Simulation summary

We ran PBEsol on Ba1 Hf2 O6 Sr1 (R3, rhombohedral) (remark: doubtful) and found that its hole conductivity effective mass (directional harmonic mean) is 2.337 m_e. We ran PBEsol on AlSn3C3N (Pm) and found that its volume per atom is 14.7 Å^3/atom. We ran HSEsol on Bi1 Mg1 Tl1 (F-43m, cubic) and found that its calculated band gap Eg is 0.48 eV. When Mg2 Nb1 O3 (Immm, orthorhombic) (in the Mg2VO3 lattice) is calculated with r²SCAN, the density of states within about 0.4 eV of the Fermi energy is 0.325 states/eV per atom and the highest Γ-point phonon frequency of the simulation cell is 601.5 cm^-1. When Fe3 V4 W1 (Im-3m, cubic) is calculated with RPA@PBEsol (remark: doubtful: it includes the strain energy of another functional's geometry), the heat of formation is -0.03 eV/atom. When Ga1 V2 (I4/mmm, tetragonal) is calculated with PET-MAD-S 1.6 (machine-learned potential), the bulk modulus K is 150 GPa. When Au1 Cl2 I1 Na1 Rb3 (Pm, monoclinic) is calculated with vdW-DF-cx, the volume per atom is 36.6 Å^3/atom. We ran r2SCAN+SOC on Li2 Se5 Sr2 Th1 (C2/m, monoclinic) and found that its heat of formation is -1.98 eV/atom. We ran PET-OMat-S (machine-learned potential) on Si5Ge3Sn2 (R3m) (at 2 GPa) and found that its minimum optical phonon frequency ω_min at the Γ point (imaginary modes negative) is 36.22 cm^-1. We ran PBEsol on Al5P2AsN2 (I-4m2) (at 6 GPa) and found that its volume per atom is 15.3 Å^3/atom. When Ag7 Cu1 S4 (Cm, monoclinic) is calculated with HSE06+D3(BJ), the calculated band gap Eg is 0.00 eV. We ran SG4 on InB4NP4 (R3m) (remark: doubtful: the gap is so narrow that the bands may be inverted) and found that its hole conductivity effective mass (directional harmonic mean) is 0.417 m_e.